{"formula": "MnP-type nickel monosilicide", "sg": "Pnma, orthorhombic", "case": "(100) in-plane biaxial strain of +2%, no out-of-plane cell relaxation", "xc": "r2SCAN meta-GGA", "average nearest-neighbor distance ⟨dNN⟩ [Å]": 2.284, "shortest Si nearest-neighbour distance [Å]": 2.284, "longest Si bond length in the first coordination shell [Å]": 2.682}
{"formula": "Ir₄Sb₄Se₃S", "sg": "R3, rhombohedral", "case": "lattice parameters set to Ir₄Bi₄Se₃S values", "xc": "HSE06 hybrid DFT", "average nearest-neighbor distance ⟨dNN⟩ [Å]": 2.583, "mean distance between the antimony site and the 4 closest atoms [Å]": 2.630}